r2SCAN + SOC predicts that CrNi in P4/mmm, no. 123 has a magnetic anisotropy constant K of 0.23 MJ/m³ and a magneto-crystalline anisotropy energy E_MCA of 0.033 meV per magnetic atom.